Task: estimate the PBEsol on HSE06 geometries result for a complex of Ga substituting for In and Zn substituting for In (Ga_In–Zn_In) in bixbyite diindium trioxide in Ia-3 (charge 0, spin 1/2, on the In site with 6 O at a mean 2.18 Å and the In site with 6 O at a mean 2.19 Å, about C1 symmetry, nucleus: In with 6 O at 2.13 to 2.21 Å, 2.21 Å from the atom with the most spin) (remark: a lower, rearranged state exists).
Answer: quadrupolar coupling constant C_Q of ¹¹⁵In -122 MHz and Voronoi atomic spin population ρ -0.006 electrons